DFT results

r²SCAN predicts that MnAuGa in P-62m has a formation energy of -0.28 eV atom⁻¹.
rev-vdW-DF2 predicts that Lu4CO2Se2 in R-3m, No. 166 has a formation energy of -2.30 eV atom⁻¹.